Cl on O's site in amorphous InGaZnO4 of low density (4.75 g/cm³), at an O site originally bonded to Ga at 1.82 Å, In at 2.06 Å, In at 2.11 Å | HSE06 (relaxed in HSE06) (remark: a learned potential made the glass; not checked against measurements; one site in one model; the ion has left its site, so it's more like an interstitial near a neutral vacancy; a lower form of another sort isn't counted) | charge-state transition level (1+/1−) under the CBM 0.11 eV